Simulation summary

formula	symmetry	case	functional	remark	result	experiment
TlAsTe2	R3m	-	LDA	-	computed band gap 0.3 eV	TlAsTe2 (amorphous): optical gap 0.62 eV (300 K)
anticotunnite lithium oxide	-	Ir on the Li site (4-fold site), 1 in 32	r²SCAN+SOC	-	computed energy gap between occupied and unoccupied states 1.222 eV	-
TiNi3Zn2	P-3m1	-	HISS	-	computed band gap 0.0 eV	-
KFr3Cl4	Cmmm	-	PBEsol	-	Debye temperature ΘD from the average sound velocity 119.8 K	-
SnAgFrCl4F2	C2	-	HISS	-	harmonic mean of the directional hole effective masses 3.076 mₑ; Voigt–Reuss–Hill shear modulus 4.00 GPa; isotropic Young's modulus in the Voigt–Reuss–Hill (VRH) scheme 10.52 GPa; maximum phonon frequency at Γ (simulation cell) 550.5 cm-1; Hill-averaged Poisson ratio 0.315; longitudinal wave velocity of the polycrystalline aggregate 1.963 km s⁻¹	-
stannite Cu2HgGeS4	I-42m	O substituting for S, 1 in 16	r2SCAN	-	substitution energy E_sub -0.6 eV	-
(010) Rh3V2 surface	Immm	3.6 Å film	HSE06	doubtful: it includes the strain energy of another functional's geometry	surface energy γ 2.2 J m-2	-
GaCoRuV	P4mm	-	rev-vdW-DF2	doubtful: it includes the strain energy of another functional's geometry	E_form -0.3 eV/atom	-
PtRu	P4/mmm	-	vdW-DF-cx	-	density of electronic states g(E) within roughly 0.2 eV on either side of the Fermi level 1.391 states/eV per atom; mean Fermi velocity ⟨vF⟩ 4.685 10⁵ m/s	-
YAl	-	(001) film, about 11 Å thick, with Ga for the outermost Al	PBEsol	-	E_vac − EF 3.4 eV	-
InCd2AgS4	I-42m	Pb on the In site, 1 in 5	HSE06	-	computed energy gap between occupied and unoccupied states 0.414 eV; largest local spin magnetic moment μ_spin 0.162 Bohr magnetons	-
(100) Y2Sb surface	I4/mmm	6.6 Å film	r2SCAN	-	average nearest-neighbour interatomic distance 3.167 Å; vertical distance between the film's topmost and bottommost nuclei 5.295 Å; shortest nearest-neighbor distance 3.103 Å	-